Q: What does r²SCAN+rVV10 give for Ca6Cd2As2S5 in R-3m?
A: The ΔH_f is -1.9 eV/atom.